At the r²SCAN level, Ag on Li's site in ferroelectric LiTaO3 [R3c] (remark: the spin is unsure) shows an unpaired-electron count n_unp at a net charge of +4 of 0.0, an unpaired-electron count n_unp at a net charge of +3 of 1, an unpaired-electron count n_unp at a net charge of +2 of 2, an unpaired-electron count n_unp at a net charge of +1 of 1, an unpaired-electron count n_unp at a net charge of 0 of 0.0 and a m_loc(Ag), q = +3, PAW-sphere projection of 0.30 μ_B. According to r²SCAN, beryllium substituting for aluminum in YAG (YAG) (Wyckoff 24d, CN = 4 (O), d_avg = 1.77 Å) has an unpaired-electron count n_unp at a net charge of +2 of 1, an unpaired-electron count n_unp at a net charge of 0 of 1 and an unpaired-electron count n_unp at a net charge of -1 of 0.0. At the r²SCAN level, indium substituting for hafnium in ordered Hf0.5Zr0.5O2 [Cmmm] shows an unpaired-electron count n_unp at a net charge of +1 of 0.0. At the r²SCAN level, calcium substituting for aluminum in cubic ordered Ga0.875Al0.125As [F-43m] (ordered alloy) shows an unpaired-electron count n_unp at a net charge of 0 of 1, an unpaired-electron count n_unp at a net charge of -1 of 0.0 and a m_loc(Ca), q = 0, PAW-sphere projection of 0.04 μ_B. At the r2SCAN+rVV10 level, interstitial molybdenum in rhombohedral bismuth telluride [R-3m] (remark: the spin is unsure; a lower state may be missing) shows an unpaired-electron count n_unp at a net charge of +3 of 3 and a m_loc(Mo), q = +3, PAW-sphere projection of 2.46 μ_B. At the r²SCAN level, sodium substituting for indium in tetragonal ordered In0.5Al0.5P [P-4m2] shows an unpaired-electron count n_unp at a net charge of +1 of 1, an unpaired-electron count n_unp at a net charge of -1 of 1, an unpaired-electron count n_unp at a net charge of -2 of 0.0, a m_loc(Na), q = +1, PAW-sphere projection of 0.00 μ_B and a m_loc(Na), q = -1, PAW-sphere projection of 0.01 μ_B. At the r²SCAN level, Zr on Al's site in Al8SbAs7 [F-43m] (an ordered alloy, on the 16e site with 4 As neighbours at a mean 2.48 Å) shows an unpaired-electron count n_unp at a net charge of +1 of 0.0 and an unpaired-electron count n_unp at a net charge of 0 of 1.